When a C atom (bonded to 3 H and N; one of 8 alike) of intact adsorbed Mo(NMe2)4 on amorphous HfO₂ with a surface OH density of 6.7 nm⁻² (areal coverage of 0.84 per square nanometer) is calculated with r²SCAN ΔSCF on r²SCAN+rVV10 geometries (remark: not checked against measurements; one small patch, and a learned potential made the glass; a lower magnetic state wasn't used; at best metastable, as a reacted form is lower), the C 1s chemical shift of binding energy relative to C bonded to 3 H and N in free-molecule Mo(NMe2)4 is -0.62 eV, the initial-state part of the C 1s shift (relative to C bonded to 3 H and N in gaseous Mo(NMe2)4) is 0.19 eV and the final-state (screening) part of the C 1s shift (relative to C bonded to 3 H and N in gaseous Mo(NMe2)4) is -0.81 eV.
We ran PBEsol ΔSCF on HSE06 geometries on a C atom (bonded to 4 Si at 1.86 to 1.89 Å; 2.2 Å from the defect's centre; 6.8 Å into the 4H-SiC from the interface) at interstitial H (charge -1; 6.8 Å into the 4H-SiC from the interface) in a stack of SiO₂/4H-SiC(112̄0) system with nitrogen incorporation (remark: atoms' shifts narrowly missed their lab check; one small model of the interface) and found that its C 1s core-level shift relative to the mean binding energy inside defect-free 4H-SiC is -0.65 eV, its initial-state term of the C 1s XPS chemical shift, measured from the mean peak position within the 4H-SiC of the defect-free model is -0.64 eV and its screening contribution to the C 1s binding-energy shift, referenced to the average peak position inside the 4H-SiC without the defect is -0.01 eV.
We ran r²SCAN ΔSCF on r²SCAN+rVV10 geometries on a C atom (in C8H21HfN2O2; bonded to 2 H, O and C; one of 2 alike) of the adsorbed product of the step O-Hf(NEtMe)3* + glycol → O-Hf(NEtMe)2(OCH2CH2OH)* + HNEtMe (earlier: Hf(NEtMe)4 binds at O-H and loses NEtMe as HNEtMe) on α-cristobalite SiO2(101) with 4.9 single silanols per nm² (coverage 0.61 per nm²) (remark: not checked against measurements; the product may have lower forms) and found that its core-level C 1s binding-energy shift (relative to C bonded to 2 H, O and C in gaseous glycol, a mean over 2 such atoms) is -0.04 eV, its initial-state part of the C 1s shift (relative to C bonded to 2 H, O and C in gaseous glycol, a mean over 2 such atoms) is 0.98 eV and its final-state (screening) part of the C 1s shift (relative to C bonded to 2 H, O and C in gaseous glycol, a mean over 2 such atoms) is -1.02 eV.
We ran r²SCAN ΔSCF on r²SCAN+rVV10 geometries on a C atom (bonded to 3 H and N; one of 2 alike) of intact adsorbed SiMe3(NMe2) on hydroxylated wurtzite ZnO(0001), with 5.6 bridging OH per nm² (coverage 0.92 per nm²) (remark: not checked against measurements; the slab has an unscreened polarization field; a bond of the surface opens) and found that its shift in carbon 1s binding energy from its value for C bonded to 3 H and one N in N,N-dimethyltrimethylsilylamine vapour is -1.84 eV, its ΔBE_initial(C 1s) vs. C bonded to 3 H and N in SiMe3(NMe2)(g) is -0.43 eV and its core-hole screening contribution to the C 1s BE shift with respect to C bonded to 3 H and one N in the free Me3SiNMe2 molecule is -1.41 eV.
When a C atom (in C2H5; bonded to 3 H and C) of the adsorbed product of the step ZnEt* → Zn* + Et* (earlier: ZnEt2 dissociates at its bond to Et) on bare (0001)-oriented cobalt surface (areal coverage of 1.19 per square nanometer) is calculated with r²SCAN ΔSCF on r²SCAN+rVV10 geometries (remark: not checked against measurements; the product may have lower forms), the C 1s core-level shift vs. C bonded to 3 H and C in gaseous DEZ (adsorbate-free surface work function added) is -0.73 eV, the initial-state part of the C 1s shift (relative to C bonded to 3 H and C in gaseous ZnEt2, after adding the adsorbate-free surface's work function) is 1.68 eV and the final-state (screening) part of the C 1s shift (relative to C bonded to 3 H and C in gaseous ZnEt2, after adding the adsorbate-free surface's work function) is -2.41 eV.
When a C atom (bonded to 2 F and 2 C; C-F 1.31 to 1.42 Å, C-C 1.57 Å) of intact adsorbed octafluorocyclobutane on clean (0001) surface of β-Si₃N₄ (areal coverage of 0.67 per square nanometer) is calculated with HSE06 ΔSCF on r²SCAN+rVV10 geometries (remark: not checked against measurements; the surface is metastable, as it has a lower form; at best metastable, as a reacted form is lower; less sure, as electrons probably drifted into a level that the hole pulls down), the core-level C 1s binding-energy shift (relative to C bonded to 2 F and 2 C in gaseous C4F8) is -0.23 eV.
We ran PBEsol ΔSCF on r²SCAN+rVV10 geometries on a C atom (bonded to H, 2 C and Ru; one of 3 alike) of intact adsorbed (2,4-dimethylpentadienyl)(ethylcyclopentadienyl)ruthenium on bare (0001)-oriented ruthenium surface (areal coverage of 0.99 per square nanometer) (remark: not checked against measurements; partly dissociated, with a bond stretched by over 18%) and found that its core-level C 1s binding-energy shift (relative to C bonded to H, 2 C and Ru in gaseous Ru(EtCp)(dmpd), a mean over 3 such atoms, after adding the adsorbate-free surface's work function) is -0.15 eV.
When a C atom (in C8H8O2Ru; bonded to H, 2 C and Ru; C-C 1.41 to 1.45 Å, C-Ru 2.19 Å; one of 2 alike) of the adsorbed product of the step Ru(chd)(CO)3 → Ru(chd)(CO)2* + CO (chd = 1,3-cyclohexadiene) on hydroxylated α-Al₂O₃(0001) (15.3 bridging OH/nm²) (areal coverage of 0.73 per square nanometer) is calculated with HSE06 ΔSCF on r²SCAN+rVV10 geometries (remark: not checked against measurements; the product may have lower forms), the core-level C 1s binding-energy shift (relative to C bonded to H, 2 C and Ru in gaseous Ru(chd)(CO)3, C-C 1.43 to 1.51 Å, C-Ru 2.22 Å) is -0.82 eV.